We ran HSE06 hybrid DFT on orthorhombic zirconium orthogermanate (ZrGeO₄) (Cmmm) (at 2 GPa) and found that its calculated band gap is 3.17 eV. When tetragonal In₃BiTe₄ (I4/mmm) is calculated with HSE06 hybrid DFT, the calculated band gap is 0.00 eV. We ran HSE06 hybrid DFT on trigonal ordered In₀.₂₅Al₀.₇₅P (P3m1) and found that its calculated band gap is 2.19 eV. We ran DFT-LDA on trigonal Cs₂LiInCl₆ (P3̄m1) (+1.5% uniaxial strain along [1-100]) and found that its calculated band gap is 3.41 eV. We ran HSE12 on rhombohedral PdAuO₂ (R3̄m) (on the lattice of PdGaO2) and found that its calculated band gap is 0.00 eV. When orthorhombic AlBNP (Pmc2₁) (+1.5% biaxial strain in the (100) plane) is calculated with evGW0@r²SCAN (remark: doubtful: the pseudopotential, basis or grid may have caused an error), the calculated band gap is 1.70 eV. We ran DD-RSH-CAM on tetragonal ordered Mg₀.₅Hg₀.₂₅Zn₀.₂₅Te (P4̄m2) and found that its calculated band gap is 2.13 eV. When Cu2CdTiS4 (I-42m) (-1.5% uniaxial strain along [100], other dimensions held) is calculated with r²SCAN50, the calculated band gap is 4.58 eV.